First-principles data

Within r2SCAN, hydrogen interstitial defect in a-In-W-O, In/W = 5/1 (165-atom supercell, sample 4) (remark: a learned potential made the glass; not checked against measurements) is found to have an all-O-site mean energy relative to the global minimum found, q = +1 of 0.87 eV and a standard deviation of the energy over all O sites, charge +1 of 0.37 eV.
interstitial hydrogen in amorphous indium gallium magnesium oxide (In:Ga:Mg = 1:1:1) (154-atom supercell, sample 4) was studied in r2SCAN (remark: a learned potential made the glass; not checked against measurements), where its all-O-site mean energy relative to the global minimum found, q = +1 equals 1.04 eV and its standard deviation of the energy over all O sites, charge +1 equals 0.41 eV.
Within r2SCAN, an O vacancy in amorphous Ga-Zn oxide (Ga:Zn = 1:5) (150-atom sample no. 6) (remark: a learned potential made the glass; not checked against measurements) is found to have a ⟨E⟩ over all locally relaxed O sites minus E of the most stable configuration found, charge state +2 of 1.64 eV.